SnPd2Y(110) (Fm-3m), thickness t = 9.5 Å | r²SCAN+SOC | density of states N(E) averaged over approximately EF ± 0.2 eV: 0.593 states/eV per atom
ZrSe2Br2 (C2/m), Hf on the Zr site (HfZr), 1 in every 10 substituted | rVV10 | calculated widest gap in the density of states around EF: 0.912 eV | calculated HOMO-LUMO energy gap ΔEHL: 0.912 eV
InSc4N3 (P6_3/mmc), Ta on the Sc site (TaSc) (3-fold site), 1 in every 24 substituted | HSE06 | density of states N(E) averaged over approximately EF ± 0.4 eV: 0.204 states/eV per atom
AuCsTe(001) (Pmma), thickness t = 21.8 Å | HSE03+SOC | electron affinity: 2.07 eV